First-principles data

With PBEsol, we obtain for Sc$_{4}$SnTe$_{3}$ (space group Pm$\bar{3}$m) a density of states within about 0.2 eV of the Fermi energy of 0.483 states/eV per atom, a G$_{VRH}$ of 36.09 GPa, a Young's modulus (Voigt–Reuss–Hill average) of 92.50 GPa, a C$_{11}$ of 172.7 GPa, a C$_{12}$ of 19.46 GPa and a C$_{44}$ of 20.63 GPa.

With BEEF-vdW, we obtain for HfZrNbN2 (space group R3m) a density of states within about 0.2 eV of the Fermi energy of 0.372 states/eV per atom.

Calculations on Hf$_{2}$ZrSe$_{4}$Te$_{2}$ (space group P$\bar{3}$m1) with LDA yield a density of states within about 0.2 eV of the Fermi energy of 0.206 states/eV per atom.

Calculations on Nb$_{2}$AlC MAX phase (under +2.4% shear between [1$\bar{1}$00] and [11$\bar{2}$0]) with r²SCAN yield a density of states within about 0.2 eV of the Fermi energy of 0.370 states/eV per atom, a strain energy of 3.069 meV atom⁻¹ and a shear component of the stress tensor of 2.610 GPa.

With LDA, we obtain for Sr4In3Al (space group Pmm2) (+3.6% shear strain between [100] and [001]) a density of states within about 0.2 eV of the Fermi energy of 0.632 states/eV per atom, a strain energy of 1.096 meV atom⁻¹ and a shear component of the stress tensor of 0.283 GPa.

Calculations on NbPtCu$_{4}$ (space group F$\bar{4}$3m) (under biaxial strain of +1.2% in the (001) plane) with BLYP yield a density of states within about 0.2 eV of the Fermi energy of 0.596 states/eV per atom.

With LDA, we obtain for Rh8CuNi (space group P4/mmm) (at 16 GPa) a density of states within about 0.2 eV of the Fermi energy of 1.277 states/eV per atom.

With MVS, we obtain for B2 PdIn a density of states within about 0.2 eV of the Fermi energy of 0.303 states/eV per atom and an avg. Fermi velocity v$_{F}$ of 11.35 10⁵ m/s.

Calculations on Hf2W2N3 (space group Imm2) (-1% biaxial strain in the (010) plane) with mBEEF yield a density of states within about 0.2 eV of the Fermi energy of 0.481 states/eV per atom.

With PBEsol, we obtain for SrAuAs (space group P$\bar{6}$m2) (P = 1.5 GPa) a density of states within about 0.2 eV of the Fermi energy of 0.158 states/eV per atom.

Calculations on Fe$_{3}$Co$_{4}$Sn$_{2}$ (space group P$\bar{3}$m1) with AM05+SOC yield a density of states within about 0.2 eV of the Fermi energy of 0.982 states/eV per atom, a highest spin magnetic moment among all atomic sites of 2.836 Bohr magnetons and a magnitude of the largest atomic orbital magnetic moment of 0.069 Bohr magnetons.

With SOGGA, we obtain for YZr2Al4 (space group I4/mmm) a density of states within about 0.2 eV of the Fermi energy of 1.002 states/eV per atom.

Calculations on C15 HfW$_{2}$ (space group Fd$\bar{3}$m) with PBEsol yield a density of states within about 0.2 eV of the Fermi energy of 0.416 states/eV per atom, a G$_{VRH}$ of 99.51 GPa, a Young's modulus (Voigt–Reuss–Hill average) of 261.7 GPa, a C$_{11}$ of 351.7 GPa, a C$_{12}$ of 178.2 GPa and a C$_{44}$ of 109.1 GPa.

With HSEsol, we obtain for CrV$_{3}$P$_{4}$ (space group Pm) (under biaxial strain of -2% in the (001) plane) (remark: doubtful: the average over energy may be far from the value at the Fermi level itself, and can even change the other way) a density of states within about 0.2 eV of the Fermi energy of 0.352 states/eV per atom.

Calculations on Cr2B (space group I4/mcm) (-1% uniaxial strain along [001]) with r²SCAN yield a density of states within about 0.2 eV of the Fermi energy of 0.765 states/eV per atom, a strain energy of 1.189 meV atom⁻¹ and a tension-positive uniaxial stress of -4.124 GPa.

Calculations on Cu3Au-type HfPt$_{3}$ with HSE06 yield a density of states within about 0.2 eV of the Fermi energy of 0.045 states/eV per atom.